Calculated properties

LuYO3 (Pnma)
functional: DFT (r2SCAN)
formation energy from the elements: -3.79 eV atom⁻¹

CoTh2N3 (Immm)
functional: DFT (r2SCAN)
formation energy from the elements: -1.43 eV atom⁻¹

BaMg2Bi2 (P-3m1)
functional: DFT (r2SCAN)
formation energy from the elements: -0.80 eV atom⁻¹

KGaGeS4 (P21)
functional: r²SCAN+rVV10
formation energy from the elements: -0.91 eV atom⁻¹

full-Heusler Ni2NbSn
functional: DFT (LDA)
formation energy from the elements: -0.25 eV atom⁻¹

BaLaCuTe3 (Pnma)
functional: DFT (r2SCAN)
formation energy from the elements: -1.54 eV atom⁻¹

Sb17S27 (P1)
functional: r²SCAN+rVV10
formation energy from the elements: -0.24 eV atom⁻¹

Be32TeSe31 (P-43m)
functional: DFT (r2SCAN)
formation energy from the elements: -0.92 eV atom⁻¹

Li3LaSb2 (P-3m1)
functional: DFT (r2SCAN)
formation energy from the elements: -1.03 eV atom⁻¹

Bi2SbSe (R-3m)
functional: r²SCAN+rVV10
formation energy from the elements: -0.09 eV atom⁻¹

Ti4GaN2 (P63/mmc)
functional: DFT (r2SCAN)
formation energy from the elements: -1.38 eV atom⁻¹

Cd7GeSi8As4P12 (P1), NM calculation
functional: r²SCANh
formation energy from the elements: -0.21 eV atom⁻¹